{"formula": "GaGe2SbS5", "case": "two-dimensional (2D) nanosheet", "xc": "PBE", "mean distance to the nearest neighbour [Å]": 2.616, "height between the outermost atoms [Å]": 12.40, "lattice constant a [Å]": 3.786, "mean distance from the Ga site to its 6 nearest neighbours [Å]": 2.598}
{"formula": "Hf4Co7Ge6", "sg": "Im-3m", "xc": "PBE", "density of states within about 0.4 eV of the Fermi level [states/eV per atom]": 0.459}
{"formula": "Hf3VAlSi3", "sg": "Pm", "xc": "LDA", "density of states within about 0.2 eV of the Fermi level [states/eV per atom]": 0.323}
{"formula": "GeSb2Te4", "sg": "I-4m2", "xc": "LDA", "formation energy [eV per atom]": 0.03, "lab value": "GeSb2Te4 (layered tetradymite-like, R-3m): formation enthalpy = -79.14 kJ/mol, or -0.1172 eV/atom (298 K, silver-saturated, extrapolated from 455-505 K, EMF of galvanic cells)"}
{"formula": "Nb2PbS", "sg": "Imm2", "xc": "PBE", "density of states within about 0.2 eV of the Fermi level [states/eV per atom]": 0.720, "mean Fermi velocity [10⁵ m/s]": 2.714}
{"formula": "CuAu-type NaBi", "xc": "SCAN", "density of states within about 0.2 eV of the Fermi level [states/eV per atom]": 0.355, "mean Fermi velocity [10⁵ m/s]": 11.35}
{"formula": "ordered GaP0.5Sb0.5", "sg": "P-4m2", "case": "+1% biaxial strain in the (001) plane", "xc": "PBE0", "computed band gap [eV]": 1.56}
{"formula": "CSiO4", "sg": "I4_1md", "case": "+1.2% uniaxial strain along [110]", "xc": "PBEsol+D3", "hole mass (harmonic mean over directions) [m_e]": 1.957}
{"formula": "Sc2PbZrO6", "sg": "Pmn21", "case": "+4.5% uniaxial strain along [100]", "xc": "LDA", "computed smallest direct gap [eV]": 3.115}
{"formula": "GaAlAs2", "sg": "Cm", "case": "-1.5% uniaxial strain along [100]", "xc": "PBEsol", "longest distance from Ga to its first shell of neighbours [Å]": 2.465, "mean transverse strain [%]": 0.328}
{"formula": "GeS", "sg": "F-43m", "xc": "optB88-vdW", "formation energy [eV per atom]": -0.14, "lab value": "GeS (Pnma): formation enthalpy = -69 kJ/mol (298 K)"}
{"formula": "ZrNb3O8", "sg": "Pmm2", "xc": "PBEsol", "density of states within about 0.4 eV of the Fermi level [states/eV per atom]": 0.266}